{"compound": "hcp Ti", "method": "PBEsol", "ρ [g/cm³]": 4.778, "⟨d_NN⟩ [angstrom]": 2.836, "unit-cell edge length a [angstrom]": 2.896, "lattice parameter c [angstrom]": 4.582, "minimum pair distance r_min around Ti sites [angstrom]": 2.836, "expt.": "density 4540 kg/m³, or 4.54 g/cm³ (at STP), a = 2.95, c = 4.7 Å (hcp (A3))"}